DFT results

Within TASK, tetragonal indium nitride (P42/mnm, no. 136) is found to have a computed bandgap energy of 0.6 eV. Experimentally, InN (phase not stated) has a band gap of 0.7 eV (298 K, low doping, approximate).

L10 VRh (101) (8.7 Å thick) was studied in r2SCAN+rVV10 (remark: doubtful: it includes the strain energy of another functional's geometry), where its surface energy γ equals 2.8 J/m2.

Within r2SCAN, orthorhombic LaAg (Pnma, no. 62) is found to have a formation enthalpy of -0.3 eV per atom.

Within PET-OMat-S (machine-learned potential), tetragonal La4Sc (I4/mmm, no. 139) is found to have a formation enthalpy of 0.0 eV per atom.